First-principles data

## CuGa4AlTe8 [P-42m, #111], Si_Ga center, 1 out of 8
HSE06 results
calculated maximum bandgap in the neighbourhood of the Fermi energy: 0.657 eV
calculated energy separation between the highest filled and lowest empty states: 0.000 eV

## Ni3AuSb8 [R-3, #148], neutral Sb_Au center, periodic cell with 48 atoms
HSEsol results
average DOS within approximately ±0.4 eV of the Fermi level: 0.332 states/eV per atom

## Ti2VSi3 (010) surface [Amm2, #38], 7.5 Å thick film
BLYP results
WF: 4.06 eV

## Sc6Ru5Ge (001) surface [Immm, #71], 13.5 Å thick film
SevenNet-0 (machine-learned potential) results
γ_surf: 1.59 J/m²

## ZrMo2Se4Te2, neutral V_Mo center (next to 5 Se and 1 Te) in a sheet, periodic cell with 27 atoms
r2SCAN results
average DOS within approximately ±0.4 eV of the Fermi level: 0.507 states/eV per atom

## In2SnBr2I2 (001) surface [C2/m, #12], 15.0 Å thick film
r2SCAN+rVV10+SOC results
remark: doubtful: it includes the strain energy of another functional's geometry
γ_surf: 0.18 J/m²

## BaPdGe [P213], (001) surface, 6.7 Å film
WC results
average DOS within approximately ±0.2 eV of the Fermi level: 0.526 states/eV per atom

## MnCr2TeO8 (100) surface [Cmmm, #65], 9.5 Å thick film
HLE17 results
remark: not the ground state; doubtful: the run may have ended in a false, metastable or unconverged electronic or spin state
WF: 7.27 eV

## cubic MgZrF6, Nb_Zr center, 1 out of 4
r2SCAN results
remark: doubtful: the run may have ended in a false, metastable or unconverged electronic or spin state
calculated energy separation between the highest filled and lowest empty states: 0.000 eV

## In3AlPAs3 [Pmm2, #25], Hg_Al center, 1 out of 4
r2SCAN results
calculated maximum bandgap in the neighbourhood of the Fermi energy: 0.555 eV
calculated energy separation between the highest filled and lowest empty states: 0.000 eV

## ordered Hf0.5Ti0.5N [P63/mmc, #194]
r2SCAN+SOC results
average DOS within approximately ±0.4 eV of the Fermi level: 0.114 states/eV per atom

## Cd3Zn2S2Te3 [R3m], (11-20) surface, 4.3 Å film
HSE12s results
ionization potential (IP): 6.22 eV

## MgPt8 (110) surface [I4/mmm, #139], 11.7 Å thick film
PBEsol results
WF: 5.62 eV

## SrIn5 [P6/mmm], (10-10) surface, 9.0 Å film
r2SCAN results
γ_surf: 0.57 J/m²

## GaSn2Sb [I-42d, #122], Cd_Ga center, 1 out of 8
PBEsol results
average DOS within approximately ±0.4 eV of the Fermi level: 0.162 states/eV per atom

## La2Ir3CuP4 [C222, #21]
BEEF-vdW results
average DOS within approximately ±0.4 eV of the Fermi level: 0.446 states/eV per atom